BaTeSe2 in P4mm, Rb substituting for Ba, 1 in 8; r2SCAN; substitution energy: 2.25 eV
Ba2PtSi in Amm2, Rb substituting for Ba (next to 6 Ba, 3 Pt and 4 Si), 1 in 16; PBEsol; substitution energy: 1.09 eV
Ba6PtNi in P-31c, Pd substituting for Pt, 1 in 4; HSE06 (remark: doubtful: it includes the strain energy of another functional's geometry); substitution energy: 0.62 eV
SrPdIn in Pnma, substitutional Pt impurity at the Pd site (PtPd), on 1 of 8 sublattice sites; rev-vdW-DF2 (remark: doubtful: it includes the strain energy of another functional's geometry); substitution energy: -0.41 eV
half-Heusler LuPtSb, substitutional As impurity at the Sb site (AsSb), on 1 of 8 sublattice sites; mBEEF; substitution energy: 0.42 eV
Y4CuIn in P21/m, Sr substituting for Y (12-fold site), 1 in 16; r²SCAN+SOC (remark: doubtful: it includes the strain energy of another functional's geometry); substitution energy: 0.49 eV
Ti<sub>2</sub>TaCo<sub>3</sub> in P4/mmm, substitutional Hf impurity at the Ti site (HfTi), on 1 of 8 sublattice sites; PET-OMat-S (machine-learned potential); substitution energy: 0.33 eV
YAgS<sub>2</sub> in P2/m, substitutional Cd impurity at the Ag site (CdAg), on 1 of 8 sublattice sites; r2SCAN (remark: doubtful: it includes the strain energy of another functional's geometry); substitution energy: 0.76 eV
YbCuSb in Cmc2<sub>1</sub>, substitutional Sn impurity at the Sb site (SnSb), on 1 of 8 sublattice sites; HSE06 (remark: doubtful: it includes the strain energy of another functional's geometry); substitution energy: 0.85 eV
alpha-SnS in Pnma, substitutional Cd impurity at the Sn site (CdSn), on 1 of 16 sublattice sites; SOGGA11 (remark: doubtful: it includes the strain energy of another functional's geometry); substitution energy: 0.36 eV
Ba<sub>2</sub>Sr<sub>3</sub>Ga<sub>5</sub>Sn in P-6m2, substitutional Sb impurity at the Sn site (SbSn), on 1 of 4 sublattice sites; HSE06 (remark: doubtful); substitution energy: -0.92 eV
ordered LaRuGe<sub>0.5</sub>Si<sub>0.5</sub> in P4mm, substitutional Pb impurity at the Si site (PbSi), on 1 of 4 sublattice sites; r²SCAN+SOC; substitution energy: 1.51 eV
Pd4Ag5 in C2/m, In substituting for Pd (next to 8 Ag and 4 Pd), 1 in 16; PBEsol; substitution energy: -1.11 eV
L12 Pt<sub>3</sub>Ag in Pm-3m, substitutional Rh impurity at the Ag site (RhAg), on 1 of 8 sublattice sites; PBEsol; substitution energy: -0.24 eV
Ti<sub>2</sub>CrCo in Fm-3m, substitutional Nb impurity at the Ti site (NbTi), on 1 of 16 sublattice sites; OFR2 (remark: doubtful: it includes the strain energy of another functional's geometry); substitution energy: 0.36 eV
ScCuSnS<sub>3</sub> in P2<sub>1</sub>/m, substitutional Pb impurity at the Cu site (PbCu), on 1 of 6 sublattice sites; MACE-MPA-0 (machine-learned potential) (remark: doubtful: a label or description may not fit the structure that was computed); substitution energy: 1.29 eV